First-principles data

We ran r2SCAN+rVV10 on the reaction Al(C2H5)* + 2 F* → Al vacancy + AlF2(C2H5)(g) at a top Al atom (originally bonded to 3 F and 3 O) on fluorinated α-Al2O3(0001) with 10.2×10¹⁴ F/cm² (for a reconstructed variant of the surface, lateral cell area 1.37 nm²) (remark: not checked against measurements; a state may be metastable; the starting site has a lower form; the surface has many rebuilt forms, and lower ones may exist) and found that its desorption energy of the etch product is 4.66 eV. We ran r2SCAN+rVV10 on the reaction Ga(acac)3* + 3 H* (on O) → Ga vacancy holding 3 H + Ga(acac)3(g) at a top Ga atom (originally bonded to 3 O) on bare β-Ga2O3(010) (1.37 nm² cell) (remark: not checked against measurements; crowded by its periodic images; the surface is metastable, as it has a lower form) and found that its desorption energy of the etch product is 4.45 eV. When the reaction Al(PMe3)* + 3 F* → AlF3(PMe3)(g) at the added Al atom (originally bonded to 5 F) on α-AlF3(01-12) with an added AlF3 monomer (surface unit cell of 1.92 nm²) is calculated with ωB97M-V//r2SCAN+rVV10 (remark: not checked against measurements; a state may be metastable), the desorption energy of the etch product is 2.70 eV. We ran HSE06-D3(BJ)//r2SCAN+rVV10 on the reaction Mg(CO)2* + 2 F* → Mg vacancy + MgF2(CO)2(g) at a top Mg atom (originally bonded to 5 F) on MgF2(110) (1.58 nm² cell) (remark: not checked against measurements; a state may be metastable) and found that its desorption energy of the etch product is 3.97 eV. When the reaction SnCl3* + F* → Sn vacancy + SnFCl3(g) at a top Sn atom (originally bonded to 5 O and 1 F) on rutile SnO2(110) fluorinated to a coverage of 9.3 F atoms/nm² (surface unit cell of 1.29 nm²) is calculated with HSE06-D3(BJ)//r2SCAN+rVV10 (remark: not checked against measurements; a state may be metastable; sensitive to the slab's thickness), the desorption energy of the etch product is 2.62 eV. We ran r2SCAN+rVV10 on the reaction HfI4* → Hf vacancy + HfI4(g) at a top Hf atom (originally bonded to 4 O and 3 Cl) on HfO2(-111) (monoclinic, chlorinated surface, 9.2 Cl/nm²) (surface unit cell of 1.31 nm²) (remark: not checked against measurements; includes the strain of a crowded layer; may include a rearrangement of the surface) and found that its desorption energy of the etch product is 1.51 eV. We ran rev-vdW-DF2//r2SCAN+rVV10 on the reaction La(HCOO)2* + F* → La vacancy + LaF(HCOO)2(g) at a top La atom (originally bonded to 9 F) on LaF3(0001) (1.33 nm² cell) (remark: not checked against measurements) and found that its desorption energy of the etch product is 5.26 eV. We ran HSE06-D3(BJ)//r2SCAN+rVV10 on the reaction Hf* + 4 F* → Hf vacancy + HfF4(g) at a top Hf atom (originally bonded to 6 F) on amorphous form of HfOF2 (surface unit cell of 1.39 nm²) (remark: not checked against measurements; one site of one small amorphous model) and found that its desorption energy of the etch product is 2.54 eV. When the reaction Ga(Me2amd)2* + F* → Ga vacancy + GaF(Me2amd)2(g) (Me2amd = N,N'-dimethylacetamidinate) at a top Ga atom (originally bonded to 5 F) on GaF3(01-12) at its fivefold site (surface unit cell of 2.01 nm²) is calculated with rev-vdW-DF2//r2SCAN+rVV10 (remark: not checked against measurements; a state may be metastable), the desorption energy of the etch product is 4.01 eV. We ran rev-vdW-DF2//r2SCAN+rVV10 on the reaction Hf(acac)* + 3 F* → Hf vacancy + HfF3(acac)(g) at a top Hf atom (originally bonded to 6 F) on amorphous form of HfF4 (surface unit cell of 1.39 nm²) (remark: not checked against measurements; one site of one small amorphous model) and found that its desorption energy of the etch product is 2.84 eV. When the reaction Al(acac)3* → Al vacancy + Al(acac)3(g) at a top Al atom (originally bonded to 4 F and 2 O) on amorphous form of AlOF (for a reconstructed variant of the surface, lateral cell area 1.39 nm²) is calculated with HSE06-D3(BJ)//r2SCAN+rVV10 (remark: not checked against measurements; a state may be metastable; crowded by its periodic images; one site of one small amorphous model), the desorption energy of the etch product is 3.18 eV. When the reaction Zr(hfac)2* + 2 F* → Zr vacancy + ZrF2(hfac)2(g) at a top Zr atom (originally bonded to already come out onto the surface, 6.4 Å from its site, and has 6 F) on fluorinated monoclinic ZrO2(-111), with 18.0 F per nm² (in a rebuilt form of the surface, 1.33 nm² cell) is calculated with r2SCAN+rVV10 (remark: not checked against measurements; crowded by its periodic images; the surface has many rebuilt forms, and lower ones may exist; the surface is metastable, as it has a lower form), the desorption energy of the etch product is 3.28 eV. When the reaction Zn(Me2amd)* + F* → Zn vacancy + ZnF(Me2amd)(g) (Me2amd = N,N'-dimethylacetamidinate) at a top Zn atom (originally bonded to 5 F) on ZnF2(110) (1.65 nm² cell) is calculated with RPBE//r2SCAN+rVV10 (remark: not checked against measurements), the desorption energy of the etch product is 1.09 eV. When the reaction Zn(PEt3)* + 2 F* → Zn vacancy + ZnF2(PEt3)(g) at a top Zn atom (originally bonded to 4 F and 1 O) on fluorinated wurtzite ZnO(10-10), with 11.9 F per nm² (1.34 nm² cell) is calculated with ωB97M-V//r2SCAN+rVV10 (remark: not checked against measurements; a state may be metastable; the surface is metastable, as it has a lower form), the desorption energy of the etch product is 3.22 eV. When the reaction Hf(CH3)2* + 2 F* → HfF2(CH3)2(g) at the added Hf atom (originally bonded to 6 F) on HfF4 (100) with one HfF4 unit added (surface unit cell of 1.52 nm²) is calculated with rev-vdW-DF2//r2SCAN+rVV10 (remark: not checked against measurements), the desorption energy of the etch product is 1.11 eV. When the reaction Zr(CH3)* + 3 F* → Zr vacancy + ZrF3(CH3)(g) at a top Zr atom (originally bonded to 6 F) on ZrF4(100) in the β phase (surface unit cell of 1.54 nm²) is calculated with ωB97M-V//r2SCAN+rVV10 (remark: not checked against measurements), the desorption energy of the etch product is 3.46 eV.